{"formula": "GaNi2S3", "sg": "Cc, monoclinic", "xc": "HSE06 hybrid DFT", "calculated E_gap [eV]": 1.33}